crystal & symmetry & theory & mean atomic volume [A^3/atom] \\
\hline
Na$_2$LaSbTe$_2$S$_2$ & P2/m, monoclinic & r2SCAN+D3(BJ)-ATM & 28.7 \\